Calculated properties

When P2O3 (space group #14) is calculated with r2SCAN+rVV10, the m*h (11° off [101]) is 1.3 mₑ, the mh* along b is 1.7 mₑ and the m*h (7° off [10−1]) is 2.1 mₑ.